Computed values

formula; symmetry; functional; result
RuVAs; P6̄2m; DFT-r2SCAN; "lowest optical phonon frequency at Γ 120 cm⁻¹; maximum phonon frequency ω_max at the Gamma point (no NAC) 306 cm⁻¹"
TlSe-type thallium indium diselenide; -; r²SCAN+rVV10; "lowest optical phonon frequency at Γ 21 cm⁻¹; wavenumber of the highest vibrational mode at the Brillouin zone center with TO–LO splitting 235 cm⁻¹"
GaNi₆Co; P6̄m2; DFT-r2SCAN; "lowest optical phonon frequency at Γ 56 cm⁻¹; maximum phonon frequency ω_max at the Gamma point (no NAC) 300 cm⁻¹"